According to r2SCAN, a neutral Zn-on-Hf antisite in Hf4CuZn in P4/mcc (24-atom cell) has a mean radial displacement of the defect's first coordination shell (positive outward) of -0.004 angstrom and a largest displacement of a host atom of 0.063 angstrom.

According to r2SCAN, a neutral Al vacancy (site 2 of 2) in GaAl3N4 in P-4m2 (32-atom cell) has a mean radial displacement of the defect's first coordination shell (positive outward) of 0.505 angstrom and a largest displacement of a host atom of 0.790 angstrom.

According to r2SCAN, a neutral sulfur vacancy defect (Vac_S) in AgAlGeS4 in I-4, tetragonal (35-atom host supercell) has a mean radial displacement of the defect's first coordination shell (positive outward) of -0.080 angstrom and a largest displacement of a host atom of 0.583 angstrom.

According to r2SCAN, a neutral ruthenium vacancy defect (Vac_Ru) in TiNbWRu in Pmmm, orthorhombic (32-atom host supercell) has a mean radial displacement of the defect's first coordination shell (positive outward) of -0.043 angstrom and a largest displacement of a host atom of 0.066 angstrom.

According to PBEsol, a neutral iron vacancy defect (Vac_Fe) in Nb2Fe in I4/mmm, tetragonal (27-atom host supercell) has a mean radial displacement of the defect's first coordination shell (positive outward) of -0.053 angstrom and a largest displacement of a host atom of 0.074 angstrom.

According to PBEsol, a neutral hafnium vacancy defect (Vac_Hf) (8-fold site) in Hf3TaRu2 in P4/mmm, tetragonal (24-atom host supercell) has a mean radial displacement of the defect's first coordination shell (positive outward) of 0.024 angstrom and a largest displacement of a host atom of 0.170 angstrom.

According to r2SCAN+rVV10, a neutral chlorine vacancy defect (Vac_Cl) (site 1 of 3) in MoOCl3 in C2, monoclinic (30-atom host supercell) has a mean radial displacement of the defect's first coordination shell (positive outward) of 0.184 angstrom and a largest displacement of a host atom of 0.242 angstrom.

According to r2SCAN, a neutral indium vacancy defect (Vac_In) in Mg4Pd3In in P4/mmm, tetragonal (32-atom host supercell) has a mean radial displacement of the defect's first coordination shell (positive outward) of -0.030 angstrom and a largest displacement of a host atom of 0.160 angstrom.

According to r2SCAN, a neutral carbon vacancy defect (Vac_C) in Si3CGe2 in Imm2, orthorhombic (30-atom host supercell) has a mean radial displacement of the defect's first coordination shell (positive outward) of -0.076 angstrom and a largest displacement of a host atom of 0.480 angstrom.

At the PBEsol level, a neutral Al-on-Co antisite in MoCo2Al in Fm-3m (32-atom cell) shows a mean radial displacement of the defect's first coordination shell (positive outward) of 0.071 angstrom and a largest displacement of a host atom of 0.082 angstrom.

According to r2SCAN, a neutral Pd-on-Ga antisite in RuPdGa2 in Fm-3m (32-atom cell) has a mean radial displacement of the defect's first coordination shell (positive outward) of 0.089 angstrom and a largest displacement of a host atom of 0.097 angstrom.

According to r2SCAN, a neutral iron vacancy defect (Vac_Fe) in LaFeSi3 in I4mm, tetragonal (25-atom host supercell) has a mean radial displacement of the defect's first coordination shell (positive outward) of 0.175 angstrom and a largest displacement of a host atom of 0.395 angstrom.

According to r2SCAN+D3(BJ), neutral tellurium on the gallium site (Te_Ga) (site 4 of 4) in Ga4TeS3 in P3m1, trigonal (32-atom host supercell) has a mean radial displacement of the defect's first coordination shell (positive outward) of 0.340 angstrom and a largest displacement of a host atom of 0.343 angstrom.

According to r2SCAN, a neutral selenium vacancy defect (Vac_Se) (5-fold site) in Sr3La3ScSe8 in R-3m, rhombohedral (30-atom host supercell) has a mean radial displacement of the defect's first coordination shell (positive outward) of 0.000 angstrom and a largest displacement of a host atom of 0.058 angstrom.

At the r2SCAN level, a neutral Cu-on-Pd antisite (next to 4 Cu and 8 Pd) in NbPd6Cu in P4/mmm (32-atom cell) shows a mean radial displacement of the defect's first coordination shell (positive outward) of -0.020 angstrom and a largest displacement of a host atom of 0.035 angstrom.

According to r2SCAN, a neutral B vacancy in Sc2HfB6 in P6/mmm (27-atom cell) has a mean radial displacement of the defect's first coordination shell (positive outward) of 0.173 angstrom and a largest displacement of a host atom of 0.199 angstrom.

According to r2SCAN, a neutral nitrogen vacancy defect (Vac_N) (site 4 of 4) in YSc4GaN6 in P2/m, monoclinic (24-atom host supercell) has a mean radial displacement of the defect's first coordination shell (positive outward) of 0.067 angstrom and a largest displacement of a host atom of 0.185 angstrom.

According to r2SCAN, neutral indium on the palladium site (In_Pd) (site 4 of 5) in MgPd14In in P4/mmm, tetragonal (32-atom host supercell) has a mean radial displacement of the defect's first coordination shell (positive outward) of 0.022 angstrom and a largest displacement of a host atom of 0.137 angstrom.

At the r2SCAN level, a neutral Po-on-Mg antisite in MgIn2Po4 in I-4 (35-atom cell) shows a mean radial displacement of the defect's first coordination shell (positive outward) of 0.279 angstrom and a largest displacement of a host atom of 0.292 angstrom.

At the r2SCAN level, a neutral V vacancy (site 1 of 2) in CaHfV2O8 in I-4m2 (36-atom cell) shows a mean radial displacement of the defect's first coordination shell (positive outward) of -0.255 angstrom and a largest displacement of a host atom of 0.828 angstrom.

According to r2SCAN, a neutral palladium vacancy defect (Vac_Pd) in PdAu2In in P4/mmm, tetragonal (32-atom host supercell) has a mean radial displacement of the defect's first coordination shell (positive outward) of -0.025 angstrom and a largest displacement of a host atom of 0.083 angstrom.

At the r2SCAN level, a neutral mercury vacancy defect (Vac_Hg) (site 1 of 2) in Cd2HgTe3 in P3m1, trigonal (36-atom host supercell) shows a mean radial displacement of the defect's first coordination shell (positive outward) of -0.225 angstrom and a largest displacement of a host atom of 0.244 angstrom.

At the r2SCAN level, a neutral platinum vacancy defect (Vac_Pt) (site 2 of 3) in Pt5PdZn2 in Pbam, orthorhombic (32-atom host supercell) shows a mean radial displacement of the defect's first coordination shell (positive outward) of -0.057 angstrom and a largest displacement of a host atom of 0.091 angstrom.

According to r2SCAN, a neutral silicon vacancy defect (Vac_Si) (site 6 of 8) in GeSi4C2 in Cm, monoclinic (42-atom host supercell) (remark: doubtful: the result may have an error that comes from the set-up or the analysis) has a mean radial displacement of the defect's first coordination shell (positive outward) of 0.180 angstrom.